| formula | symmetry | system | functional | result |
|---|---|---|---|---|
| BaSrZrSnO6 | Pmmm | 1 + 1 superlattice | DFT-PBE | formation energy from the elements -2.7 eV atom⁻¹ |
| ordered Al0.5Ga0.5P | P-4m2, No. 115 | 3/3 SL | revPBE | mh* (harmonic average over directions) 0.291 m_0 |
| hexagonal InGaO3 | P63/mmc | - | WC | formation energy from the elements -1.8 eV atom⁻¹ |
| half-Heusler TiPtGe | - | - | PET-OMAD-S+D3(BJ) (machine-learned potential) | formation energy from the elements -0.9 eV atom⁻¹ |